Simulation summary

| Compound | Symmetry | System | Functional | Remark | Result |
|---|---|---|---|---|---|
| orthorhombic Bi5O7Br | Cmce | - | r2SCAN+rVV10 | - | heat of formation -1.35 eV per atom |
| hexagonal VTe2 | P-6m2 | - | r2SCAN+rVV10 | - | exfoliation energy (E_exf) 21.1 meV Å⁻²; exfoliation energy E_exf 80 meV/atom; interlayer binding energy for an energetically more favourable stacking 21.5 meV Å⁻² |
| trigonal BiSb2Te3 (0001) | P-3m1 | top layer Te, then Bi | r2SCAN+rVV10 | - | WF 4.55 eV |
| tetragonal Ga2GeTe | I-42d | gallium-site vacancy | r2SCAN+rVV10 with HSE06 band edges | further charges may be stable | emission linewidth at 300 K for hole capture by the -2 charge state 0.20 eV |
| monoclinic Ag2SO3 | P2_1/c | cadmium atom occupying a silver lattice site, 4e site (0.37, 0.11, 0.56) | r2SCAN with HSE06 band edges | - | charge-state transition level (0/+) referenced to the VBM 2.31 eV; charge-state transition level (0/+) under the CBM 1.20 eV; charge-state transition level (-/0) referenced to the VBM 2.36 eV; charge-state transition level (-/0) under the CBM 1.15 eV |
| Rb2GeS3 | C2/m | Rb vacancy, site 4i at 0.08 0 0.36 | r2SCAN+rVV10 with HSE06 band edges | further charges may be stable | zero-phonon line energy E_ZPL for capture of an electron by the defect with charge 0 2.28 eV; reorganisation energy λ for electron capture by a centre of charge 0 0.82 eV; mean phonon energy of the q → q − 1 electron-capture transition with q = 0 27 meV; HR factor S, lower limit (e⁻ capture, charge state 0) 30.6; classical NMP barrier (e⁻ capture, initial charge state 0) 0.66 eV; PL peak position for radiative electron capture by the 0 charge state 1.47 eV |
| orthorhombic WSnO4 (010) | Pnna | top layer a half-occupied layer of Sn, then O | r2SCAN | - | surface formation energy 0.34 J m-2 |
| 1T-HfS2 | P-3m1 | interstitial hydrogen atom | r2SCAN+rVV10 with HSE06 band edges | - | charge-state transition level (-/+) referenced to the VBM 1.60 eV; charge-state transition level (-/+) under the CBM 0.25 eV |
| θ-Al2O3 | C2/m | Ga on Al's site next to Ga on Al's site | HSE06 | some electrons of Ga_Al–Ga_Al(-2) may be the host's own; the host may rearrange around Ga_Al–Ga_Al(-2) | net spin moment at charge -2 0 μ_B |
| Zn2SnSiP4 | I-4 | Al on Si's site, in the growth that favours it most | r2SCAN with HSE06 band edges | - | formation energy in the 0 charge state with the Fermi level at the valence band maximum 0.91 eV; formation energy in the -1 charge state with the Fermi level at the valence band maximum 0.95 eV |
| HgZn3S4 | Pmn21 | (100) surface, ending in HgZnS2 over S, from the bulk band edges | r2SCAN | - | ionization energy 6.03 eV |
| hexagonal FeLa3SiS7 (10-11) | P6_3 | top layer a half-occupied layer of S, then LaS | r2SCAN | - | averaged surface energy E_surf 0.68 J m-2; isotropic part of the mean tensile surface stress 0.2 N/m |
| tetragonal MnVAs (001) | P4/nmm | top layer Mn, then As | r2SCAN | - | surface formation energy 0.93 J m-2 |
| double perovskite WMgCa2O6 | - | lanthanum atom occupying a calcium lattice site | r2SCAN with HSE06 band edges | further charges may be stable | no. of unpaired e⁻ (charge +1) 0.00; no. of unpaired e⁻ (charge 0) 1 |
| orthorhombic UNa2TeO7 (110) | Ama2 | top layer O, then O and O | r2SCAN | - | surface formation energy 0.74 J m-2 |
| tetragonal Pb9O4Br10 (001) | P4/n | top layer a half-occupied layer of Br, then 5 Br | r2SCAN+rVV10 | - | position of filled surface states above the valence band edge 0.12 eV; half the trace of the surface stress tensor (tensile positive) 0.6 N/m |